Computed values

| formula | symmetry | system | functional | remark | result |
|---|---|---|---|---|---|
| fergusonite yttrium tantalate | C2/c, monoclinic | Ga at the Ta position, sublattice concentration 1/4 | GGA-PBEsol | - | net spin moment of the cell 2 μB; largest spin moment on one atom 0.460 μB |
| Hg$_{3}$Zn$_{5}$S$_{5}$Se$_{3}$ | P3m1, trigonal | neutral vacant Hg site (site 3 of 3), 48-site supercell | r²SCAN | doubtful | net spin moment of the cell 0.222 μB; largest spin moment on one atom 0.052 μB |
| RbKSc$_{2}$S$_{4}$ | P$\bar{6}$m2, hexagonal | Ca at the Sc position, sublattice concentration 1/8 | mBEEF | doubtful: the moment doesn't fit the electron count, so bands are partly filled on this k-mesh | net spin moment of the cell 0.502 μB; largest spin moment on one atom 0.044 μB |
| InAl$_{3}$AsSb$_{3}$ | Pm, monoclinic | neutral vacant Sb site (next to 2 Al and 2 In), 32-site supercell | LDA | doubtful | net spin moment of the cell 0.000 μB; largest spin moment on one atom 0.000 μB |
| WMo$_{3}$Se$_{8}$ | P$\bar{6}$m2, hexagonal | P at the Se position (site 3 of 4), doped with 12.5% phosphorus | MS-B86bl | doubtful | net spin moment of the cell 0.487 μB; largest spin moment on one atom 0.200 μB |
| Ni$_{4}$AgIn | F$\bar{4}$3m, cubic | neutral Ag on the In site, 24-site supercell | SOGGA | doubtful | net spin moment of the cell 1.449 μB |
| Ba2BiTaO6 | R-3 | Pd substituting for Bi, 1 in 4 | r²SCAN | doubtful: the moment doesn't fit the electron count, so bands are partly filled on this k-mesh | net spin moment of the cell 1.75 μB; largest spin moment on one atom 1.257 μB |
| La$_{2}$C$_{2}$N$_{4}$O | C2/c, monoclinic | P at the O position, sublattice concentration 1/6 | r2SCAN+D3(BJ)-ATM | - | net spin moment of the cell 1 μB; largest spin moment on one atom 0.529 μB |